DFT (r2SCAN) run on Ba2ZnNbO6 (space group Fm-3m, #225) finished: logarithmic volume derivative of the magnetic moment = 0.68, bulk modulus of elasticity = 124 GPa
r2SCAN+U run on Ba4Bi3FeO12 (space group Im-3m) finished: logarithmic volume derivative of the magnetic moment = 0.18, bulk modulus of elasticity = 129 GPa
DFT (r2SCAN) run on Sc6Mg5Sb (space group Cmmm, #65) finished: logarithmic volume derivative of the magnetic moment = 2.38, bulk modulus of elasticity = 54.9 GPa
DFT (r2SCAN) run on NiNb4C2S4 (space group P2/m, #10) finished: logarithmic volume derivative of the magnetic moment = 0.89, bulk modulus of elasticity = 134 GPa
DFT (r2SCAN) run on Mn3B (space group I-4, #82) finished: logarithmic volume derivative of the magnetic moment = 2.08, bulk modulus of elasticity = 131 GPa
DFT (r2SCAN) run on TiFeRuGa (space group I-4m2, #119) finished: logarithmic volume derivative of the magnetic moment = 2.96, bulk modulus of elasticity = 178 GPa
r2SCAN+rVV10 run on Ta2Se3S (space group P-6m2) finished: logarithmic volume derivative of the magnetic moment = 0.70, bulk modulus of elasticity = 38.3 GPa
DFT (r2SCAN) run on Ti4Zn3Al (space group Pmmm) finished: logarithmic volume derivative of the magnetic moment = 0.78, bulk modulus of elasticity = 115 GPa
DFT (r2SCAN) run on Fe3PtSb8 (space group P2/m, #10) finished: logarithmic volume derivative of the magnetic moment = 3.76, bulk modulus of elasticity = 62.0 GPa
DFT (r2SCAN) run on MgMn4GaC2 (space group P-6m2, #187) finished: logarithmic volume derivative of the magnetic moment = 0.64, bulk modulus of elasticity = 127 GPa
DFT (r2SCAN) run on V3CrAl2C2 (space group P3m1, #156) finished: logarithmic volume derivative of the magnetic moment = 3.41, bulk modulus of elasticity = 172 GPa
DFT (r2SCAN) run on Zr4TiIn5 (space group P4/mmm) finished: logarithmic volume derivative of the magnetic moment = 1.71, bulk modulus of elasticity = 98.2 GPa
DFT (r2SCAN) run on V4GaAl3 (space group C2/m, #12) finished: logarithmic volume derivative of the magnetic moment = 3.38, bulk modulus of elasticity = 110 GPa
DFT (r2SCAN) run on FeCuSb (space group P4/nmm, #129) finished: logarithmic volume derivative of the magnetic moment = 0.58, bulk modulus of elasticity = 106 GPa
DFT (r2SCAN) run on Y3Zn3Ge (space group Imm2, #44) finished: logarithmic volume derivative of the magnetic moment = -0.73, bulk modulus of elasticity = 70.5 GPa
DFT (r2SCAN) run on Sc6HfZr2 (space group C2/m) finished: logarithmic volume derivative of the magnetic moment = 0.67, bulk modulus of elasticity = 66.9 GPa
DFT (r2SCAN) run on Nb2MoCr (space group P4/mmm, #123) finished: logarithmic volume derivative of the magnetic moment = 6.84, bulk modulus of elasticity = 174 GPa
DFT (r2SCAN) run on Gd4Ni6Al23 (space group C2/m, #12) finished: logarithmic volume derivative of the magnetic moment = 0.05, bulk modulus of elasticity = 104 GPa
DFT (r2SCAN) run on Ca2FePt3Ge4 (space group P-4m2, #115) finished: logarithmic volume derivative of the magnetic moment = 0.68, bulk modulus of elasticity = 110 GPa
DFT (r2SCAN) run on Mn3RhS6 (space group R-3) finished: logarithmic volume derivative of the magnetic moment = 0.51, bulk modulus of elasticity = 64.9 GPa
DFT (r2SCAN) run on Ti3NbMn8 (space group P3m1) finished: logarithmic volume derivative of the magnetic moment = 1.87, bulk modulus of elasticity = 88.3 GPa
DFT (r2SCAN) run on Ni2InS3 (space group Pc, #7) finished: logarithmic volume derivative of the magnetic moment = 1.22, bulk modulus of elasticity = 67.6 GPa
DFT (r2SCAN) run on Fe2Ni8Rh (space group C2/m, #12) finished: logarithmic volume derivative of the magnetic moment = 0.55, bulk modulus of elasticity = 214 GPa
DFT (r2SCAN) run on La3Fe3Ga (space group Cmcm, #63) finished: logarithmic volume derivative of the magnetic moment = 0.60, bulk modulus of elasticity = 43.9 GPa
DFT (r2SCAN) run on Sc3MnGa3 (space group C2/m, #12) finished: logarithmic volume derivative of the magnetic moment = 0.61, bulk modulus of elasticity = 83.1 GPa
DFT (r2SCAN) run on Ag3CuF8 (space group R-3m) finished: logarithmic volume derivative of the magnetic moment = 0.29, bulk modulus of elasticity = 98.1 GPa
DFT (r2SCAN) run on Mn2Ga (space group Pnma, #62) finished: logarithmic volume derivative of the magnetic moment = 0.79, bulk modulus of elasticity = 75.7 GPa
DFT (r2SCAN) run on Ca5V3O13 (space group P63/m, #176) finished: logarithmic volume derivative of the magnetic moment = -0.05, bulk modulus of elasticity = 60.0 GPa
DFT (r2SCAN) run on FeNiAl2 (space group P4/mmm) finished: logarithmic volume derivative of the magnetic moment = 3.34, bulk modulus of elasticity = 140 GPa
DFT (r2SCAN) run on La2Mg4CoPd (space group Amm2, #38) finished: logarithmic volume derivative of the magnetic moment = 1.05, bulk modulus of elasticity = 49.9 GPa
DFT (r2SCAN) run on InIrO4 (space group P21/c) finished: logarithmic volume derivative of the magnetic moment = 1.39, bulk modulus of elasticity = 199 GPa
DFT (r2SCAN) run on NbMnPd6 (space group P4/mmm, #123) finished: logarithmic volume derivative of the magnetic moment = 0.13, bulk modulus of elasticity = 183 GPa